Simulation summary

| formula | symmetry | system | functional | remark | result |
|---|---|---|---|---|---|
| Ga2NAs | R3m | +1.5% shear strain between [11-20] and [0001] | PBE | - | mean NN distance 2.113 Å; smallest first-neighbour distance of arsenic 2.363 Å; longest center-to-vertex distance in the As coordination polyhedron 2.485 Å |
| ordered PtSe$_{0.5}$Te$_{1.5}$ | No. 6 | - | PBEsol | - | V/N 23 Å³ per atom |
| Zn3SeTe2 | C222 | - | MACE-MPA-0 (machine-learned potential) | - | V/N 28 Å³ per atom |
| ordered In$_{0.5}$Ga$_{0.5}$Sb | No. 8 | - | PBE | - | formation enthalpy 0.0 eV atom⁻¹ |
| HfCo6Ge6 | P6/mmm | - | LDA | - | formation enthalpy -0.4 eV atom⁻¹ |
| Sc2PtPd | Fm-3m | - | PET-OMAD-S (machine-learned potential) | without LO-TO splitting | highest Γ-point phonon frequency 252 1/cm |
| B$_2$Ru$_3$Zr | No. 191 | - | SevenNet-l3i5 (machine-learned potential) | - | wavenumber of the lowest-lying optical phonon at the Brillouin zone centre (negative if imaginary) 26.05 1/cm |
| Mo3ReS8 | Imm2 | +1% biaxial strain in the (010) plane | vdW-DF2 | - | calculated E$_{gap}$ 0.0 eV |
| AsBiFe$_2$O$_6$ | No. 146 | FM spin arrangement | SCAN | - | DOS within ~0.2 eV of E$_F$ 0.347 states/eV per atom; spin polarization around the Fermi energy -100 %; maximum spin magnetic moment on a single atom 3.918 μ_B |
| GeSSe | No. 164 | - | r²SCAN+rVV10 | doubtful: it includes the strain energy of another functional's geometry | formation enthalpy -0.2 eV atom⁻¹ |
| AlIn$_3$Mn$_6$Tb$_{10}$ | No. 146 | - | PBE | - | formation enthalpy 0.0 eV atom⁻¹ |
| AlGa$_5$N$_6$ | No. 8 | -1.5% biaxial strain parallel to (001) | PBE | - | longest center-to-vertex distance in the Al coordination polyhedron 1.905 Å; strain along the (001) plane normal 1.049 % |